Computed values

* PrNiP (#194): r2SCAN Pr 5d contribution to N(EF) in states per eV per Pr atom 1.02, Ni 3d contribution to N(EF) in states per eV per Ni atom 0.44, P 3p contribution to N(EF) in states per eV per P atom 0.23